First-principles data

## WSi2 [I4/mmm], stoichiometric crystal
PBEsol + transition-state theory with r2SCAN vibrations results
remark: the same calculation in r2SCAN missed its lab check on diffusion in compounds; may not be converged with the cell's size; a lower path may exist
in-plane (basal) diffusion activation energy Q of Si at 300 °C (net atomic transport, not tracer): 2.67 eV
log10 of the mass-transport (not tracer) diffusion coefficient of Si in cm²/s at 100 °C in the basal plane: -37.1
log10 of the mass-transport (not tracer) diffusion coefficient of Si in cm²/s at 300 °C in the basal plane: -24.6
log10 of the mass-transport (not tracer) diffusion coefficient of Si in cm²/s at 400 °C in the basal plane: -21.1

## C [Fd-3m], complex of substitutional magnesium and substitutional oxygen, charge q = 0, electron spin 1, symmetry ≈ Cs
r2SCAN on HSE06 geometries results
remark: the ground state is unsure
integrated spin density summed over all C sites: 1.84 electrons
integrated spin density summed over all Mg sites: 0.07 electrons
integrated spin density summed over all O sites: 0.10 electrons